rhombohedral Sr-Rh-Ga compound Sr2RhGa [R3m, rhombohedral], Li_Ga, 1 of 7 replaced | r2SCAN+SOC | electronic DOS in a window of about ±0.4 eV centered on the Fermi energy 0.661 states/eV per atom